## Y2RuAu intermetallic [P4/mmm, #123]
r²SCAN results
reflectance (λ = 450 nm): 45 %
reflectance (λ = 550 nm): 54 %
reflectance (λ = 633 nm): 54 %
reflectance (λ = 650 nm): 55 %

## LaAgAl3 intermetallic [I-4m2, #119]
r²SCAN results
reflectance (λ = 450 nm): 60 %
reflectance (λ = 550 nm): 55 %
reflectance (λ = 633 nm): 56 %
reflectance (λ = 650 nm): 55 %

## Pd2AgZn9 intermetallic [P4/mmm, #123]
r²SCAN results
reflectance (λ = 450 nm): 65 %
reflectance (λ = 550 nm): 69 %
reflectance (λ = 633 nm): 72 %
reflectance (λ = 650 nm): 72 %

## NbIn [P21/m]
r²SCAN results
reflectance (λ = 450 nm): 51 %
reflectance (λ = 550 nm): 52 %
reflectance (λ = 633 nm): 53 %
reflectance (λ = 650 nm): 53 %

## Ni5CuGa4 intermetallic [P4/mmm, #123]
r²SCAN results
reflectance (λ = 450 nm): 42 %
reflectance (λ = 550 nm): 48 %
reflectance (λ = 633 nm): 55 %
reflectance (λ = 650 nm): 57 %

## calcium gold zinc silicide (CaAuZnSi2) [I-4m2, #119]
r²SCAN results
reflectance (λ = 450 nm): 48 %
reflectance (λ = 550 nm): 43 %
reflectance (λ = 633 nm): 43 %
reflectance (λ = 650 nm): 43 %

## Ti4MnBe3 [P4/mmm]
r²SCAN results
reflectance (λ = 450 nm): 56 %
reflectance (λ = 550 nm): 56 %
reflectance (λ = 633 nm): 54 %
reflectance (λ = 650 nm): 54 %

## W2Rh intermetallic [I4/mmm, #139]
r²SCAN results
reflectance (λ = 450 nm): 64 %
reflectance (λ = 550 nm): 60 %
reflectance (λ = 633 nm): 62 %
reflectance (λ = 650 nm): 62 %

## Rh5Ir4Zn intermetallic [P4/mmm, #123]
r²SCAN results
reflectance (λ = 450 nm): 75 %
reflectance (λ = 550 nm): 77 %
reflectance (λ = 633 nm): 76 %
reflectance (λ = 650 nm): 76 %

## strontium nickel tin antimonide (SrNi2SnSb) [P4/nmm, #129]
r²SCAN results
reflectance (λ = 450 nm): 30 %
reflectance (λ = 550 nm): 43 %
reflectance (λ = 633 nm): 54 %
reflectance (λ = 650 nm): 55 %

## SrPdAl3 intermetallic [Cmcm, #63]
r²SCAN results
reflectance (λ = 450 nm): 50 %
reflectance (λ = 550 nm): 57 %
reflectance (λ = 633 nm): 62 %
reflectance (λ = 650 nm): 62 %

## CaMgSn [P-62m]
r²SCAN results
reflectance (λ = 450 nm): 60 %
reflectance (λ = 550 nm): 58 %
reflectance (λ = 633 nm): 62 %
reflectance (λ = 650 nm): 62 %

## TaFe4Ag [F-43m]
r²SCAN results
reflectance (λ = 450 nm): 49 %
reflectance (λ = 550 nm): 60 %
reflectance (λ = 633 nm): 57 %
reflectance (λ = 650 nm): 57 %

## Ir2CuSn intermetallic [Fm-3m, #225]
r²SCAN results
reflectance (λ = 450 nm): 41 %
reflectance (λ = 550 nm): 52 %
reflectance (λ = 633 nm): 54 %
reflectance (λ = 650 nm): 54 %

## yttrium gold sulfide (Y4AuS2) [Cmcm, #63]
r²SCAN results
reflectance (λ = 450 nm): 34 %
reflectance (λ = 550 nm): 37 %
reflectance (λ = 633 nm): 44 %
reflectance (λ = 650 nm): 47 %

## strontium tantalum ruthenium arsenide (SrTaRuAs2) [I-4m2, #119]
r²SCAN results
reflectance (λ = 450 nm): 43 %
reflectance (λ = 550 nm): 40 %
reflectance (λ = 633 nm): 36 %
reflectance (λ = 650 nm): 36 %